DFT results

1. SrCa₂As₂ (space group P-3m1, #164), +2.4% (0001) biaxial strain: r²SCAN volume 31.2 Å³/atom
2. cubic LaFeO3 (space group Pm-3m): LDA net moment 0.57 μB/atom; vs observed: LaFeO3 (orthorhombic perovskite, Pnma): saturation moment per atom 0.0088 μB (single crystal, in a saturating field, weak ferromagnetic moment of canted antiferromagnet, bulk)
3. Ni₂Ag₂Zn (space group I4/mmm, #139): GGA-PBEsol lowest optical phonon at the zone centre (negative if imaginary) 96.05 cm⁻¹
4. SrCa₂Te₂Se (space group C2/m, #12): HSE06 calculated band gap 2.41 eV